When Lu2SnGeO7 (space group Imma) is calculated with HSE03 (remark: doubtful: it includes the strain energy of another functional's geometry), the energy of mixing from Lu2Sn2O7 and Lu2Ge2O7 in the Fd-3m structure is 3.511 meV/atom.